Q: What does DFT (PBEsol) give for the Ag2SnSe3(010) surface in Fdd2, no. 43 (slab thickness = 12.8 Å)?
A: The ionization energy is 5.22 eV.

Task: estimate the HSE06+D3 result for a 2D sheet of chromium disulfide in R3m, no. 160 (1L).
Answer: ionization energy 6.23 eV